DFT results

crystal & symmetry & theory & computed E$_{gap}$ [eV] \\
\hline
HfZr$_{2}$Pt$_{4}$Bi$_{4}$ & Ama2, no. 40 & HSE06 & 0.8 \\